Simulation summary

the study of a defect (r2SCAN, against HSE06's band edges) run on Ga3 O14 Sb1 Si2 Sr3 (P321, #150), Ga_i finished: formation energy of the defect with the Fermi level at mid-gap, under growth conditions that favour it = 2.91 eV, ΔEf of the interstitial (EF at mid-gap, μ of the pure element) = 1.74 eV
the study of a defect (r2SCAN+rVV10, against HSE06's band edges) run on zinc telluride (ZnTe) (P6422, #181), Cu_i finished: formation energy of the defect with the Fermi level at mid-gap, under growth conditions that favour it = 0.84 eV, ΔEf of the interstitial (EF at mid-gap, μ of the pure element) = 0.84 eV
the study of a defect (r2SCAN, against HSE06's band edges) run on magnesium heptaboride (MgB7) (Imma, #74), Ag_Mg finished: formation energy of the defect with the Fermi level at mid-gap, under growth conditions that favour it = 1.38 eV
the study of a defect (r2SCAN+rVV10, against HSE06's band edges) run on ordered ZnTe0.75Se0.25 (P-43m, #215), Al_i finished: formation energy of the defect with the Fermi level at mid-gap, under growth conditions that favour it = 2.54 eV, ΔEf of the interstitial (EF at mid-gap, μ of the pure element) = 2.43 eV